[r²SCAN ΔSCF] low quartz (SiO2), V(O)–Sn(Si) center, charge 0, atom: O with 1 Si at 1.60 Å and 1 Sn at 1.97 Å, 2.0 Å from the defect (remark: such values missed their lab check): change in oxygen 1s binding energy from its perfect-crystal value = -1.29 eV, initial-state contribution to the O 1s core-level shift relative to the perfect crystal = -0.59 eV, final-state contribution to the O 1s core-level shift relative to the perfect crystal = -0.70 eV
[LAK ΔSCF on r²SCAN geometries] amorphous phase of InGaZnO4 (270 K/ps quench), O atom (neighbours Zn at 1.93 Å (which has 4 O), Zn at 1.98 Å (5 O), Ga at 2.07 Å (6 O), In at 2.11 Å (6 O)), defect-free quenched configuration #1 (remark: not checked against measurements; a learned potential made the glass): XPS chemical shift ΔE_b of the O 1s level relative to its mean in the defect-free film = 0.54 eV
[LAK ΔSCF on r²SCAN geometries] amorphous In-Ga-Zn oxide (In:Ga:Zn = 3:1:2), O atom (neighbours In at 2.04 Å (which has 6 O), In at 2.08 Å (6 O), In at 2.19 Å (6 O)), defect-free, quenched sample 7 (remark: not checked against measurements; a learned potential made the glass): XPS chemical shift ΔE_b of the O 1s level relative to its mean in the defect-free film = -0.38 eV
[r²SCAN ΔSCF] TaC(001)/m-HfO2(001)/TaC(001) stack, O atom (bonded to 2 Hf at 2.03 to 2.04 Å and 1 Ta at 2.14 Å; 2.1 Å into the monoclinic HfO2(001) from the electrode's outer plane) in a stack (remark: atoms' shifts narrowly missed their lab check; one small model of the interface; the shift's zero is unsure by a few tenths of an eV): O 1s binding energy shift relative to the average in monoclinic HfO2(001) at 3 to 5.5 Å from the metal = -0.76 eV